Simulation summary

r²SCAN+rVV10 predicts that amorphous N36B35Si29 at 2.561 g/cm³ (remark: a learned potential made the glass) has a harmonic heat capacity at 100 K of 0.222 J/(g K), a harmonic heat capacity at 150 K of 0.391 J/(g K), a harmonic heat capacity at 200 K of 0.545 J/(g K), a harmonic heat capacity at 250 K of 0.677 J/(g K), a harmonic heat capacity at 300 K of 0.791 J/(g K) and a harmonic heat capacity at 400 K of 0.967 J/(g K).